DFT results

[HSE06] In2Al4P5Sb (P3m1, no. 156): heat of formation = -0.5 eV per atom
[vdW-DF-C09] Al7P4Sb3 (R3, no. 146) (remark: doubtful: it includes the strain energy of another functional's geometry): heat of formation = -0.4 eV per atom
[HSE06] CdRhTe (F-43m, no. 216) (remark: doubtful: it includes the strain energy of another functional's geometry): heat of formation = -0.3 eV per atom
[LDA] LaOs2Ge2 (I4/mmm, no. 139): heat of formation = -0.4 eV per atom